r2SCAN on r2SCAN+rVV10 geometries gives the adsorbed product of the step Ni(CO)4 → Ni(CO)3* + CO on hydroxylated α-Al2O3(0001), with 15.3 bridging OH per nm² (coverage 0.73 per nm²) (remark: the product may have lower forms) a ΔE_vac (adsorbate-covered minus adsorbate-free surface) of 0.73 eV.